DFT results

Mn (space group I4/mmm) (at p = 6 GPa) was studied in PET-OMat-S (machine-learned potential), where its ΔH relative to BCC equals -57.63 meV per atom.